Simulation summary

Formula & System & Method & Remark & Lowest single-hop barrier (charge 0, H moves among the metals) [eV] & Lowest single-hop barrier (charge 0, from two H on metals to one H on metal and a hydroxyl) [eV] & Lowest single-hop barrier (charge 0, from two H on metals to H2) [eV] \\
\hline
V_O filled by two H in low-density amorphous InGaZnO$_{4}$ (mass density 5.24 g/cm³) & average over sites & DD-PBE0 & a learned potential made the glass; not checked against measurements & 0.79 & 1.77 & 1.47 \\